Simulation summary

Formula & Symmetry & Method & Remark & Formation energy [eV per atom] \\
\hline
Zn$_5$CoO$_6$ & P3m1 & DFT-PBE & doubtful: it includes the strain energy of another functional's geometry & -1.28 \\
BaLiAs & P-6m2 & PET-MAD-S 1.6 (machine-learned potential) & - & -1.15 \\
NbTaK$_2$O$_6$ & Pm & MACE-MPA-0+D3(BJ) (machine-learned potential) & - & -2.77 \\
NbSrAsS$_6$ & P312 & SevenNet-0 (machine-learned potential) & - & -0.76 \\
Tl$_2$CoSr$_2$O$_6$ & Cmce & PBE+U & - & -1.87 \\
Ni$_7$Ru$_2$Fe$_2$Mn & Pmmm & DFT-PBE & - & 0.02 \\
HgSiNP & P3m1 & PET-OMat-S (machine-learned potential) & - & 0.13 \\
IrTi$_7$Si$_8$ & Pm & DFT-PBE & doubtful: it includes the strain energy of another functional's geometry & -0.70 \\
InMnCaF$_7$ & C2/c & PBE+U & - & -3.21 \\
TiPbSr$_2$O$_6$ & Amm2 & DFT (r2SCAN) & doubtful: it includes the strain energy of another functional's geometry & -2.64 \\
ordered MgS$_{0.8}$Se$_{0.2}$ & Cm & MACE-MPA-0 (machine-learned potential) & - & -1.38 \\
CSi$_9$ & Cm & DFT-PBE & - & 0.11 \\
Al$_2$Ga$_2$AsSb$_3$ & Pm & MACE-MPA-0 (machine-learned potential) & - & -0.22 \\
Ag4GaAl7 & R3m & MACE-MPA-0 (machine-learned potential) & - & 0.01 \\
Ba2TaIrO6 & P4/mmm & rSCAN & doubtful: it includes the strain energy of another functional's geometry & -2.63 \\
W$_5$Ti$_2$ & Fmmm & RPBE & doubtful: it includes the strain energy of another functional's geometry & 0.01 \\
SrPbF$_4$ & R-3m & optB88-vdW & - & -3.58 \\
ordered Ga$_{0.5}$Al$_{0.5}$Sb & R3m & MACE-MPA-0 (machine-learned potential) & - & -0.17 \\
Cu$_2$Ni$_2$Co & I4/mmm & DFT (r2SCAN) & doubtful: it includes the strain energy of another functional's geometry & 0.09 \\
Ru6GeSn & R-3m & WC & doubtful: it includes the strain energy of another functional's geometry & 0.20 \\
PbMg$_3$ & P6$_3$/mmc & PET-OMat-S (machine-learned potential) & - & -0.04 \\
Ti2NbCN2 & P3m1 & MACE-MPA-0 (machine-learned potential) & - & -1.30 \\
Sn$_2$Fe$_3$Ni$_3$ & P-6m2 & revTPSS & doubtful: it includes the strain energy of another functional's geometry & -0.11 \\
ZnPbS$_2$ & P3m1 & rev-vdW-DF2 & - & -0.61 \\